[r2SCAN+rVV10] P-6m2 WC(10-10) on P-6m2 TaN(10-10): shortest distance across the interface = 2.23 Å, interfacial contact potential = -0.0443 eV
[r2SCAN+rVV10] NaI(100)/Si(111) stack: shortest distance across the interface = 2.78 Å
[r2SCAN+rVV10] Im-3m Cs(110) on R-3m RbSmO2(0001): shortest distance across the interface = 4.95 Å, interface dipole potential = 0.570 eV
[r2SCAN+rVV10] AlTaO4(010)/B(10-11) stack: shortest distance across the interface = 1.44 Å
[r2SCAN+rVV10] Fm-3m Pt(100) on P4/nmm WO3(001): shortest distance across the interface = 2.01 Å, interface dipole potential = -0.824 eV
[r2SCAN+rVV10] NiGe(001)/hexagonal BN(0001) stack: shortest distance across the interface = 3.17 Å, interface dipole potential = 0.658 eV
[r2SCAN+rVV10] Pt(111)/LaGaO3(110) stack: shortest distance across the interface = 2.05 Å, interface dipole potential = 1.56 eV
[r2SCAN+rVV10] Fm-3m PrN(100) on Fd-3m Si(100): shortest distance across the interface = 1.75 Å, interface dipole potential = -2.06 eV